First-principles data

Formula, Case, Theory, Remark, Spin-up minus spin-down s-electron count in the atomic PAW sphere [electrons]
amorphous InGaZnO4 with a low mass density of 5.53 g cm⁻³, "H atom (neighbours In at 1.78 Å (which has 3 O); nearest O at 2.73 and 2.77 Å) at an O vacancy with one H 2.6 Å away (charge 0; as H on metal; the missing O was bonded to 4 In; the metals nearest to the vacant site are In at 2.1 Å, In at 2.2 Å, In at 2.6 Å, In at 2.7 Å and Ga at 3.6 Å)", HSE06 on r2SCAN geometries, a learned potential made the glass; this form is never the stable one in HSE06, 0.017